First-principles data

crystal & space group & theory & remark & result & expt. \\
\hline
cubic Ir$_{7}$In & Fm$\bar{3}$m & r²SCAN & - & density 20.44 g/cm^3; avg. NN distance r$_{NN}$ 2.758 Å; lattice parameter a 7.800 Å; mean distance between the indium site and the 12 closest atoms 2.758 Å & - \\
tetragonal Ni$_{2}$CuGa & P4/mmm & r²SCAN & - & density 9.197 g/cm^3; avg. NN distance r$_{NN}$ 2.487 Å; lattice parameter a 3.673 Å; c-axis length 3.355 Å; mean distance between the nickel site and the 12 closest atoms 2.524 Å & - \\
tetragonal UNi$_{2}$Si$_{2}$ & P4/nmm & GGA-PBEsol & - & density 9.584 g/cm^3; avg. NN distance r$_{NN}$ 2.416 Å; lattice parameter a 3.938 Å; c-axis length 9.195 Å; average first-shell bond length around the Ni site 2.287 Å & - \\
orthorhombic BaPbNCl & Pmm2 & r²SCAN+rVV10 & - & density 6.135 g/cm^3; avg. NN distance r$_{NN}$ 2.601 Å; lattice parameter a 3.769 Å; cell parameter along the b axis 5.651 Å; c-axis length 5.006 Å; mean distance between the nitrogen site and the 2 closest atoms 2.317 Å & - \\
TiIrO3 & R-3m & GGA-PBEsol & - & density 8.721 g/cm^3; avg. NN distance r$_{NN}$ 2.043 Å; lattice parameter a 4.776 Å; mean distance between the iridium site and the 6 closest atoms 1.957 Å & - \\
cubic Ca$_{2}$BiTaO$_{6}$ & Fm$\bar{3}$m & r²SCAN & - & density 6.220 g/cm^3; avg. NN distance r$_{NN}$ 2.202 Å; lattice parameter a 8.455 Å; minimum distance from Bi to any other atom 2.259 Å & - \\
hexagonal LaGe$_{4}$C$_{4}$ & P$\bar{6}$m2 & r²SCAN & - & density 4.443 g/cm^3; avg. NN distance r$_{NN}$ 2.000 Å; lattice parameter a 6.534 Å; c-axis length 4.827 Å; mean distance between the germanium site and the 3 closest atoms 1.887 Å & - \\
orthorhombic Ga$_{4}$AlB$_{3}$As$_{8}$ & Pmm2 & r²SCAN & - & density 5.070 g/cm^3; avg. NN distance r$_{NN}$ 2.268 Å; lattice parameter a 3.754 Å; cell parameter along the b axis 7.535 Å; c-axis length 10.86 Å; average first-shell bond length around the As site 2.311 Å & - \\
tetragonal BeCu$_{2}$HfTe$_{4}$ & I$\bar{4}$ & r²SCAN & - & density 6.332 g/cm^3; avg. NN distance r$_{NN}$ 2.537 Å; lattice parameter a 5.982 Å; c-axis length 12.09 Å; mean distance between the hafnium site and the 4 closest atoms 2.740 Å & - \\
orthorhombic BeHg$_{4}$Se$_{3}$Te$_{2}$ & Imm2 & r²SCAN & - & density 7.431 g/cm^3; avg. NN distance r$_{NN}$ 2.628 Å; lattice parameter a 4.286 Å; cell parameter along the b axis 4.326 Å; c-axis length 31.42 Å; mean distance between the mercury site and the 4 closest atoms 2.728 Å & - \\
orthorhombic Fe$_{4}$Pt$_{3}$Mn & Pmmm & r²SCAN & - & density 12.93 g/cm^3; avg. NN distance r$_{NN}$ 2.666 Å; lattice parameter a 3.805 Å; cell parameter along the b axis 3.806 Å; c-axis length 7.659 Å; mean distance between the manganese site and the 12 closest atoms 2.693 Å & - \\
CrB3 & R-3m & r²SCAN & - & density 4.436 g/cm^3; avg. NN distance r$_{NN}$ 1.827 Å; lattice parameter a 5.127 Å; c-axis length 8.327 Å; mean distance between the chromium site and the 12 closest atoms 2.202 Å & - \\
tetragonal CdInAlSe$_{4}$ & I$\bar{4}$ & HSE & - & density 4.800 g/cm^3; avg. NN distance r$_{NN}$ 2.464 Å; lattice parameter a 6.004 Å; c-axis length 10.94 Å; mean distance between the cadmium site and the 4 closest atoms 2.666 Å & - \\
rhombohedral CaAu$_{4}$P$_{2}$ & R$\bar{3}$m & r²SCAN & - & density 11.06 g/cm^3; avg. NN distance r$_{NN}$ 2.625 Å; lattice parameter a 4.424 Å; c-axis length 23.64 Å; mean distance between the phosphorus site and the 4 closest atoms 2.551 Å & - \\
Cu2ZnSiTe3S & Pc & HSE & - & density 5.365 g/cm^3; avg. NN distance r$_{NN}$ 2.377 Å; lattice parameter a 6.805 Å; cell parameter along the b axis 7.128 Å; c-axis length 10.53 Å; conventional unit cell angle β 129.6 ° & - \\
NaSc₂NbO₆ & R3 & HSE & - & density 4.138 g/cm^3; avg. NN distance r$_{NN}$ 2.019 Å; lattice parameter a 5.381 Å; c-axis length 14.49 Å; mean distance between the sodium site and the 3 closest atoms 2.272 Å & - \\
trigonal HfVTi$_{3}$S$_{10}$ & P3m1 & r²SCAN+D3(BJ) & - & density 3.969 g/cm^3; avg. NN distance r$_{NN}$ 2.431 Å; lattice parameter a 3.429 Å; c-axis length 28.50 Å; mean distance between the titanium site and the 6 closest atoms 2.422 Å & - \\
BiVH6 & R-3 & r²SCAN & doubtful & density 4.899 g/cm^3; lattice parameter a 4.840 Å; c-axis length 13.33 Å & - \\
orthorhombic H$_{5}$PCl$_{2}$ & Imm2 & rev-vdW-DF2 & - & density 1.211 g/cm^3; avg. NN distance r$_{NN}$ 1.467 Å; lattice parameter a 6.089 Å; cell parameter along the b axis 6.870 Å; c-axis length 7.008 Å; mean distance between the phosphorus site and the 4 closest atoms 1.424 Å & - \\
Co2Ga2Se5 & P-3m1 & rVV10 & - & density 5.590 g/cm^3; avg. NN distance r$_{NN}$ 2.468 Å; lattice parameter a 3.777 Å; c-axis length 15.68 Å; mean distance between the cobalt site and the 6 closest atoms 2.542 Å & - \\
IrNi5Cu4 & P4/mmm & GGA-PBEsol & - & density 10.99 g/cm^3; avg. NN distance r$_{NN}$ 2.479 Å; lattice parameter a 2.556 Å; c-axis length 17.11 Å; mean distance between the iridium site and the 12 closest atoms 2.551 Å & - \\
trigonal Co$_{3}$CuInSb & P3m1 & GGA-PBEsol & - & density 9.915 g/cm^3; avg. NN distance r$_{NN}$ 2.533 Å; lattice parameter a 4.209 Å; c-axis length 5.205 Å; mean distance between the antimony site and the 14 closest atoms 2.780 Å & - \\
PbMoO4 & I41/amd & HSE & - & density 5.880 g/cm^3; avg. NN distance r$_{NN}$ 1.895 Å; lattice parameter a 7.750 Å; c-axis length 6.904 Å; mean distance between the lead site and the 8 closest atoms 2.658 Å & PbMoO4 (wulfenite, I41/a): density = 6.78 g/cm³ \\
orthorhombic MgIr$_{2}$Se$_{6}$ & Cmmm & r²SCAN & - & density 7.431 g/cm^3; avg. NN distance r$_{NN}$ 2.477 Å; lattice parameter a 8.159 Å; cell parameter along the b axis 8.292 Å; c-axis length 11.66 Å; mean distance between the selenium site and the 3 closest atoms 2.515 Å & - \\